Simulation summary

Calculations on AgAl (P6̄m2, No. 187) (biaxially strained by +1.6% in the (0001) plane) with r²SCAN+D3(BJ) yield a density of states within about 0.2 eV of the Fermi level of 0.224 states/eV per atom, a mean Fermi velocity of 10.11 10⁵ m/s, an energy relative to the unstrained cell of 4.596 meV/atom and a mean in-plane stress, positive in tension of 3.119 GPa.

With r2SCAN meta-GGA, we obtain for CrNi₃ (R3̄m, No. 166) a density of states within about 0.2 eV of the Fermi level of 1.298 states/eV per atom, a mean Fermi velocity of 2.816 10⁵ m/s, a spin polarisation near the Fermi level of -39.16 % and a largest spin moment on one atom of 0.589 μB.